r²SCAN predicts that a self-localized hole in double perovskite Sr2InTaO6 has a trapping energy of 0.59 eV, a level above valence band of 1.72 eV and a distortion energy of 1.13 eV.